DFT results

r²SCAN+U gives SrYMnFeO6 in Pc, monoclinic a density of 5.68 g/cm³ and an energy above competing phases of 15 meV/atom.